Computed values

Crystal & Symmetry & Case & Functional & Remark & Result \\
\hline
Mg2VO4 & Fd-3m & spins alternating (001) planes & LAK & doubtful: the average over energy may be far from the value at the Fermi level itself, and can even change the other way & D(E) averaged from about 0.4 eV below to about 0.4 eV above E$_F$ 0.383 states/eV per atom \\
MoNbS$_3$Se & P3m1, trigonal & - & GFN1-xTB (tight binding) & doubtful: it relaxed to a cell whose proportions differ from the given one's by over 8% & D(E) averaged from about 0.4 eV below to about 0.4 eV above E$_F$ 0.497 states/eV per atom \\
CoNi$_3$Si$_8$ & C2/m, monoclinic & +1.5% uniaxial strain along [010], other dimensions held & DFT-PBE & - & D(E) averaged from about 0.4 eV below to about 0.4 eV above E$_F$ 0.201 states/eV per atom \\
C$_3$Ta$_2$Zr & P$\bar{3}$m1, trigonal & - & rev-vdW-DF2 & - & D(E) averaged from about 0.4 eV below to about 0.4 eV above E$_F$ 0.288 states/eV per atom \\
As$_2$Zr & Pnma, orthorhombic & +4.5% biaxial strain in the (100) plane, other dimensions held & DFT-PBE & - & D(E) averaged from about 0.4 eV below to about 0.4 eV above E$_F$ 0.228 states/eV per atom; strain-induced change in total energy 56.02 meV per atom; half-trace of the in-plane stress tensor (compression negative) 9.173 GPa \\
Si5GeP8 & Pm & - & DFT-PBEsol & - & D(E) averaged from about 0.4 eV below to about 0.4 eV above E$_F$ 0.141 states/eV per atom \\
beta-pyrochlore CsO$_6$Os$_2$ & - & - & DFT-PBE & - & D(E) averaged from about 0.4 eV below to about 0.4 eV above E$_F$ 0.649 states/eV per atom \\
MoSe$_4$Ti & Pmma, orthorhombic & - & r2SCAN+rVV10 & - & D(E) averaged from about 0.4 eV below to about 0.4 eV above E$_F$ 0.526 states/eV per atom \\
cubic O$_7$Pb$_2$Sb$_2$ & - & - & AM05 & - & D(E) averaged from about 0.4 eV below to about 0.4 eV above E$_F$ 0.219 states/eV per atom \\
CHf$_2$N & C2/m, monoclinic & -3% uniaxial strain along [100] & DFT-PBEsol & - & D(E) averaged from about 0.4 eV below to about 0.4 eV above E$_F$ 0.202 states/eV per atom; strain-induced change in total energy 15.50 meV per atom; uniaxial stress (tension positive) -13.48 GPa \\
ordered Ba$_{0.5}$Sr$_{0.5}$HfPd$_2$Bi$_2$ & R3m, rhombohedral & - & DFT-PBEsol & doubtful & D(E) averaged from about 0.4 eV below to about 0.4 eV above E$_F$ 0.254 states/eV per atom \\
Co$_6$Ge$_3$HfSi$_3$ & P$\bar{6}$m2, hexagonal & - & DFT-PBEsol & - & D(E) averaged from about 0.4 eV below to about 0.4 eV above E$_F$ 0.672 states/eV per atom \\
C$_3$NbTaV & C2/m, monoclinic & C2/m order with 56% unlike pairs & DFT-PBE & - & D(E) averaged from about 0.4 eV below to about 0.4 eV above E$_F$ 0.440 states/eV per atom \\
CHfN$_6$Zr$_6$ & Cm, monoclinic & +1.5% biaxial strain in the (100) plane, other dimensions held & DFT (LDA) & - & D(E) averaged from about 0.4 eV below to about 0.4 eV above E$_F$ 0.310 states/eV per atom; half-trace of the in-plane stress tensor (compression negative) 9.612 GPa \\
Si$_{11}$Sn & C222, orthorhombic & +0.75% biaxial strain in the (001) plane & DFT (r2SCAN) & - & D(E) averaged from about 0.4 eV below to about 0.4 eV above E$_F$ 0.342 states/eV per atom; half-trace of the in-plane stress tensor (compression negative) 1.499 GPa \\
NbO$_8$V$_2$W & Pmmm, orthorhombic & - & DFT-PBEsol & - & D(E) averaged from about 0.4 eV below to about 0.4 eV above E$_F$ 0.500 states/eV per atom; near-E$_F$ spin polarization 55.26 %; highest spin magnetic moment among all atomic sites 1.712 μB \\